Calculated properties

According to scalar-relativistic r2SCAN, an isolated neutral Al–In atom pair (lowest state found, positive when the dipole vector (− to +) points toward In) has a μ(R = 0.2 Å) of -0.97 D, a μ(R = 0.25 Å) of -1.93 D, a μ(R = 0.3 Å) of -0.67 D, a μ(R = 0.35 Å) of -0.38 D, a μ(R = 0.4 Å) of -0.36 D and a μ(R = 0.45 Å) of 0.27 D.
At the scalar-relativistic r2SCAN level, an isolated neutral Be–Xe atom pair (lowest state found, positive when the dipole vector (− to +) points toward Xe) shows a μ(R = 0.125 Å) of 2.17 D, a μ(R = 0.15 Å) of 2.54 D, a μ(R = 0.2 Å) of -3.67 D, a μ(R = 0.25 Å) of -3.13 D, a μ(R = 0.3 Å) of -3.45 D and a μ(R = 0.35 Å) of 3.10 D.
At the PBE0-D3(BJ) level, gaseous VPhCl3 shows a total dipole moment of 3.31 D, a HOMO eigenvalue of -7.56 eV, a theoretical HOMO-LUMO energy gap of 3.49 eV, a zero-point vibrational energy of 248.0 kJ mol⁻¹, a standard entropy S° at 298 K of 461 J/(mol K) and a harmonic frequency of the strongest IR band of 512 1/cm.
According to PBE0-D3(BJ), gaseous SiMe3(NHMe) has a total dipole moment of 0.54 D, a HOMO eigenvalue of -6.39 eV, a theoretical HOMO-LUMO energy gap of 6.13 eV, a zero-point vibrational energy of 433.0 kJ mol⁻¹, a standard entropy S° at 298 K of 414 J/(mol K) and a harmonic frequency of the strongest IR band of 854 1/cm.
At the PBE0-D3(BJ) level, gaseous RhCl(CO)2 shows a dipole moment (magnitude) of 2.63 D, an energy of the highest occupied molecular orbital (HOMO) of -7.83 eV, a theoretical HOMO–LUMO energy gap of 4.46 eV, a ZPE of 47.6 kJ mol⁻¹ and a standard entropy S° at 298 K of 357 J/(mol K).
At the rev-vdW-DF2 level, gaseous Pd(C10H5F7NO)2 (C10H5F7NO has SMILES [O-]C(=Cc1ccccn1)C(F)(F)C(F)(F)C(F)(F)F) (from the crystal with space group P21/c, 2 formula units per primitive cell) shows a dipole moment magnitude of 1.95 D, an average Pd–O bond length of 1.991 Å and an average Pd–N bond length of 2.050 Å.
At the ωB97M-V without VV10//ωB97X-D3(BJ) level, gaseous AsCl (name: arsenic monochloride) shows a permanent electric dipole moment of 1.39 D.
According to PBE0-D3(BJ), gaseous GeCl4(NH3) has a total dipole moment of 5.63 D, a HOMO eigenvalue of -8.53 eV, a theoretical HOMO-LUMO energy gap of 6.16 eV, a zero-point vibrational energy of 117.9 kJ mol⁻¹, a standard entropy S° at 298 K of 404 J/(mol K) and a harmonic frequency of the strongest IR band of 1209 1/cm.
According to scalar-relativistic r2SCAN, an isolated neutral Zn–I atom pair (lowest state found, positive when the dipole vector (− to +) points toward I) has a μ(R = 0.3 Å) of -1.53 D, a μ(R = 0.35 Å) of -0.02 D, a μ(R = 0.4 Å) of -1.42 D, a μ(R = 0.45 Å) of 0.42 D, a μ(R = 0.5 Å) of -0.62 D and a μ(R = 0.6 Å) of -3.03 D.
According to ωB97M-V without VV10//ωB97X-D3(BJ), gaseous MoCpCl(CO)2 (name: dicarbonylchloro(cyclopentadienyl)molybdenum) (remark: a ground state's spin is unsure) has a permanent electric dipole moment of 4.99 D.
At the PBE0-D3(BJ) level, gaseous W(CO)5(PMe3) shows a total dipole moment of 5.88 D, a HOMO eigenvalue of -6.38 eV, a theoretical HOMO-LUMO energy gap of 4.94 eV, a zero-point vibrational energy of 411.4 kJ mol⁻¹, a standard entropy S° at 298 K of 599 J/(mol K) and a harmonic frequency of the strongest IR band of 2045 1/cm.
According to ωB97X-D3(BJ), gaseous Ni(CH2CHCH2)Cp has a magnitude of the dipole moment of 0.98 D.
At the scalar-relativistic r2SCAN level, an isolated pair of neutral Mg and Br atoms (lowest electronic state found, positive if the Br end is positive) shows a μ(R = 0.5 Å) of 2.90 D, a μ(R = 0.7 Å) of 2.01 D, a μ(R = 0.8 Å) of 2.05 D, a μ(R = 0.9 Å) of 1.88 D, a μ(R = 1 Å) of 1.66 D and a μ(R = 1.1 Å) of 1.30 D.
According to ωB97M-V without VV10//ωB97X-D3(BJ), gaseous IrOF2 (name: difluorooxoiridium) has a permanent electric dipole moment of 0.39 D.
According to ωB97X-D3(BJ), gaseous Mo(OC6H5)(OH)Cl4 has a magnitude of the dipole moment of 5.09 D.
According to ωB97M-V without VV10//ωB97X-D3(BJ), gaseous FeCpH (name: (cyclopentadienyl)hydridoiron) has a permanent electric dipole moment of 1.65 D.